Calculations on Sn2CuPd9 (P4/mmm) with r²SCAN yield a mean Pd Bader volume of 15.9 Å3, a mean Cu Bader volume of 11.6 Å3 and a mean Sn Bader volume of 15.3 Å3. With r²SCAN, we obtain for Al3MgCa (I-4m2) a rigidity modulus of 40.9 GPa, an elastic modulus (E) of 98.1 GPa, a Poisson ratio (ν) of 0.20, a D_calc of 2.17 g/cm^3, a modulus of hydrostatic compression of 54.1 GPa and a universal anisotropy of 0.17. Calculations on Mn3CsO6 (C2/m) with r2SCAN+U shifted to the HSE06 gap yield a refractive index (589 nm, nearly ⊥ ab plane) of 1.89, an index of refraction along b at a wavelength of 589 nm of 2.42 and a n(589 nm) at 4° from the a axis of 2.55. Calculations on RbNbCl6 (C2/c) with r2SCAN+rVV10 yield a Rb-site Vzz of -0.23 ×10²¹ V/m², an asymmetry parameter of the electric field gradient at Rb of 0.28, a Rb quadrupolar coupling constant CQ (absolute value) of 0.757 MHz, a highest ν_NQR(Rb) of 0.384 MHz, a Nb-site Vzz of -0.26 ×10²¹ V/m² and an asymmetry parameter of the electric field gradient at Nb of 0.18. Calculations on CmS2 (P21/c) with r2SCAN shifted to the HSE06 gap yield a computed onset energy in excess of the band gap Eg of 0.86 eV, an absorption threshold for vertical transitions at α = 10 μm⁻¹ of 2.44 eV, an optical absorption coefficient for vertical transitions at a wavelength of 589 nm of 0.69 per μm and a maximum theoretical PV efficiency for a 0.5-micrometer-thick absorber (direct absorption only) of 14.3 %. With r²SCAN, we obtain for Pd4Ni2P3 (Amm2) a C44 of 46.3 GPa, a C55 of 9.1 GPa and a C66 of 39.9 GPa. Calculations on ZnBaCl4 (Pbcn) with r2SCAN + SOC yield a VB spin splitting of 0.00 meV, a spin-splitting coefficient αVB of 0.00 eV Å, a magnitude of the conduction-band spin splitting of 0.00 meV and a spin-splitting parameter α of the conduction band of 0.00 eV Å. Calculations on Co3MnO8 (R-3m) with r2SCAN + SOC yield a MAE per unit volume of 0.37 MJ/m³ and a magnetic anisotropy ΔE of 0.070 meV per magnetic atom. Calculations on BiTaHf2 (P4/mmm) with r²SCAN yield a Ta quadrupolar coupling constant CQ (absolute value) of 2446 MHz, a highest ν_NQR(Ta) of 524 MHz, a Bi-site Vzz of 23.3 ×10²¹ V/m², an asymmetry parameter of the electric field gradient at Bi of 0.00, a Bi quadrupolar coupling constant CQ (absolute value) of 238 MHz and a highest ν_NQR(Bi) of 39.7 MHz. Calculations on Ga6ZnAg5 (C2/m) with r²SCAN yield a cell volume per atom of 16.9 Å³/atom. Calculations on Y2CuAg (P4/mmm) with r²SCAN yield a cell volume per atom of 22.4 Å³/atom. Calculations on ErLi3As2 (P-3m1) with r²SCAN (remark: 4f levels left out) yield a convex hull distance ΔE_hull of 0.0 meV atom⁻¹ and a D_calc of 5.47 g/cm^3. With r2SCAN+U, we obtain for Mn2LiNa3O6 (C2/m) a formation energy from the elements of -1.98 eV atom⁻¹. Calculations on LaCaSr2Se4 (P2/m) with r2SCAN+rVV10 yield a CIELAB lightness L* of 38, an a* coordinate in CIELAB color space of -2, a CIELAB b* (+ yellow, − blue) of -12 and a C*ab of 12. Calculations on Li4Cu3AcF12 (Im-3) with r2SCAN+U yield a mean Li Bader volume of 2.8 Å3, a mean Cu Bader volume of 11.0 Å3, a mean Ac Bader volume of 18.4 Å3 and a mean F Bader volume of 12.4 Å3. Calculations on OsHgCl6 (C2/c) with r2SCAN+rVV10 yield an energy separation to the next valence band of the same spin of 0.39 eV.